GGA-PBEsol predicts that neutral antisite zirconium on the silver sublattice in Zr2AgAl (space group P4/mmm, no. 123) (supercell size: 32 atoms) has a N(E) within ~0.4 eV of EF of 0.781 states/eV per atom.
GGA-PBEsol predicts that a (010)-oriented Ga3AlN2As2 surface (space group Cm, no. 8) (3.5 Å thick layer) has an E_vac − E_VBM of 5.36 eV.
r²SCAN predicts that B substituting for C (site 1 of 2) in Hf8C3N4 (space group C2/m) (1 in 6) has a unit-cell parameter a of 9.147 Å, a b of 9.176 Å, a cell parameter along the c axis of 6.471 Å, an average nearest-neighbor distance at the 6-coordinate dopant site of 2.299 Å and a ΔV_atom/V_atom of 0.793 %.
HISS predicts that silver at the gold position (5-fold site) in Sr2Au3Sn4Ge (space group C222, no. 21) (1 out of 9) has a N(E) within ~0.4 eV of EF of 0.271 states/eV per atom.
r²SCAN gives a neutral Ti-on-Rh antisite in TiRh4Zn2Ge (space group P4/mmm) (32-atom cell) an average outward displacement of the defect's nearest neighbors of 0.050 Å and a maximum host-atom displacement Δr_max of 0.071 Å.
r²SCAN+D3(BJ) gives Mo3WS8 (space group Imm2, no. 44) an atomic volume of 17.9 Å3/atom.
AM05 gives Ga7Te10 (space group R32, no. 155) a calculated width of the largest electronic gap close to EF of 0.850 eV and a calculated electronic gap between occupied and empty levels of 0.850 eV.
GGA-PBEsol gives the (100) surface of CdHg2SeTe2 (space group Imm2) (9.0 Å film) an E_vac − E_VBM of 5.08 eV.
r²SCAN predicts that neutral antisite hafnium on the iron sublattice in HfFe4Pd (space group F-43m, no. 216) (supercell size: 24 atoms, reference: pure elements) has a formation energy E_f of 1.12 eV.
GGA-PBEsol predicts that Ti substituting for Sc in ScHfIr2 (space group P4/mmm) (1 in 8) has a N(E) within ~0.4 eV of EF of 0.608 states/eV per atom.
HSE gives an ultrathin sheet of CoTeMoO6 (space group P2_12_12, no. 18) (2L) (remark: not the ground state) a magnetization M of 0.33 Bohr magnetons per atom.
HISS gives LaAg2Zn (space group R-3m, no. 166) a N(E) within ~0.4 eV of EF of 0.539 states/eV per atom.
HSE predicts that neutral antisite strontium on the barium sublattice in Li2BaSrSb2 (space group P-3m1, no. 164) (supercell size: 24 atoms, reference: pure elements) (remark: doubtful: it includes the strain energy of another functional's geometry) has a formation energy E_f of 0.20 eV.
r²SCAN+SOC predicts that silicon at the germanium position in Ca3Ru4Ge4 (space group I-43m, no. 217) (1 out of 12) (remark: doubtful: it includes the strain energy of another functional's geometry) has a substitutional energy of -0.44 eV.
HSE gives a (100)-oriented Ti4Nb2CN5 surface (space group C2/m, no. 12) (9.1 Å thick layer) a calculated electronic band gap of 0.00 eV.
HSE predicts that Mo substituting for Nb in ZrNbAlC (space group P63mc) (1 in 8) has a substitutional energy of 1.03 eV.
MEAM (force field) predicts that the (010) surface of Pt7Cu4 (space group P-1) (13.8 Å film) has a γ_surf of 1.93 J/m².
vdW-DF-cx predicts that ruthenium at the tantalum position (7-fold site) in Ta3B4 (space group Immm, no. 71) (1 out of 15) has a N(E) within ~0.4 eV of EF of 0.304 states/eV per atom.
As measured, Ta2O5 (phase not stated) has a band gap of 4.0 eV (n-type). HSEsol predicts that Ta2O5 (space group Pmmn, no. 59) has a calculated width of the largest electronic gap close to EF of 3.680 eV and a calculated electronic gap between occupied and empty levels of 3.680 eV.
HSE gives Ta5Pd (space group P-1) an atomic volume of 17.5 Å3/atom.
mBEEF predicts that titanium at the tin position in A15 Mo3Sn (space group Pm-3n, no. 223) (1 out of 8) (remark: doubtful: it includes the strain energy of another functional's geometry) has a substitutional energy of -0.40 eV.
HSE gives Mn2FePtNi6Pd2 (space group P1, no. 1) a calculated electronic band gap of 0.00 eV.
r²SCAN gives Y4CTe2 (space group P-1, no. 2) a N(E) within ~0.4 eV of EF of 0.602 states/eV per atom.
PET-MAD-S 1.6 (machine-learned potential) predicts that a (001)-oriented Cs2MoO2S2 surface (space group C2/c, no. 15) (8.7 Å thick layer) has a γ_surf of 0.14 J/m².
HSEsol gives a (11-20) film of SrNiSi2 (about 10 Å thick (on the ordered crystal's own axes), with Ir for the outermost Ni) a work function of 3.49 eV.
HSE06+D3(BJ) gives an ultrathin sheet of CuSe2Cl (space group P2_1/c, no. 14) (3L) an effective mass of electrons of 1.12 m₀.
DFT-LDA predicts that antimony at the selenium position in P2Se (space group P2_1/m, no. 11) (1 out of 8) (remark: doubtful: the moment doesn't fit the electron count, so bands are partly filled on this k-mesh) has a total spin moment per cell of 0.703 μ_B and a maximum atom-resolved spin moment of 0.314 μ_B.
r²SCAN predicts that Pd12Se15Cl (space group Pm, no. 6) has a unit-cell parameter a of 7.477 Å, a b of 7.425 Å and a cell parameter along the c axis of 10.58 Å.
MS-PBEl predicts that neutral interstitial lanthanum in La5Zn2Sn (space group I4/mcm, no. 140) (supercell size: 32 atoms, reference: pure elements) (remark: doubtful: it includes the strain energy of another functional's geometry) has a formation energy E_f of 0.98 eV.
rVV10 predicts that iron at the manganese position (8-fold site) in VMn2Se3 (space group Pm, no. 6) (1 out of 8) (remark: doubtful: the moment doesn't fit the electron count, so bands are partly filled on this k-mesh) has a total spin moment per cell of 0.628 μ_B and a maximum atom-resolved spin moment of 3.201 μ_B.
SevenNet-0 (machine-learned potential) gives Sc2Cu5NiGe (space group Cm) an atomic volume of 14.4 Å3/atom.
HSE predicts that Y3TaO7 (space group C2221) has a calculated electronic band gap of 5.09 eV.